Calculated properties

Compound	Symmetry	System	Theory	Result
Ba<sub>3</sub>Cs<sub>2</sub>Sr<sub>3</sub>	R3m	+1% [0001] uniaxial strain	PBE+D4	DOS near E<sub>F</sub> (about ±0.2 eV) 1.645 states/eV per atom
AuPd	R-3m	(10-10)-plane biaxial strain: +2.4%	PBE	DOS near E<sub>F</sub> (about ±0.2 eV) 0.679 states/eV per atom; ⟨v<sub>F</sub>⟩ 4.957 10⁵ m/s; energy difference ΔE with respect to the unstrained lattice 10.14 meV/atom; mean in-plane stress (negative in compression) 4.189 GPa
NbO<sub>6</sub>PbSr<sub>2</sub>	Fm-3m	-	r2SCAN	DOS near E<sub>F</sub> (about ±0.2 eV) 0.178 states/eV per atom
IrO<sub>4</sub>Pt	P-3m1	(0001)-plane biaxial strain: +0.8%	WC	DOS near E<sub>F</sub> (about ±0.2 eV) 0.450 states/eV per atom
C<sub>4</sub>NbTa<sub>3</sub>	Cmmm	-	PBE	DOS near E<sub>F</sub> (about ±0.2 eV) 0.323 states/eV per atom
NbO<sub>6</sub>Sn<sub>2</sub>Ti	I4mm	-	RPBE	DOS near E<sub>F</sub> (about ±0.2 eV) 0.233 states/eV per atom
ditantalum boride	I4/mcm	-	r2SCAN	DOS near E<sub>F</sub> (about ±0.2 eV) 0.428 states/eV per atom
Mo<sub>3</sub>Ta	Cmmm	-	PBE	DOS near E<sub>F</sub> (about ±0.2 eV) 0.473 states/eV per atom; ⟨v<sub>F</sub>⟩ 6.980 10⁵ m/s
CrN<sub>2</sub>Nb	P4/mmm	-3% [100] uniaxial strain	r2SCAN	DOS near E<sub>F</sub> (about ±0.2 eV) 0.419 states/eV per atom; ⟨v<sub>F</sub>⟩ 6.244 10⁵ m/s; DOS spin polarization near E<sub>F</sub> 9.21 %; highest spin moment of any atom 2.800 Bohr magnetons
AgPd3Zn4	R-3m	at 4 GPa	PBE	DOS near E<sub>F</sub> (about ±0.2 eV) 0.365 states/eV per atom
CGe<sub>3</sub>	P3m1	(0001)-plane biaxial strain: -1.6%	PBE	DOS near E<sub>F</sub> (about ±0.2 eV) 0.221 states/eV per atom; energy difference ΔE with respect to the unstrained lattice 5.289 meV/atom; mean in-plane stress (negative in compression) -2.815 GPa
AlLa<sub>3</sub>	Pm-3m	using the La<sub>3</sub>In cell parameters	r²SCAN+D3(BJ)	DOS near E<sub>F</sub> (about ±0.2 eV) 1.347 states/eV per atom; ⟨v<sub>F</sub>⟩ 3.080 10⁵ m/s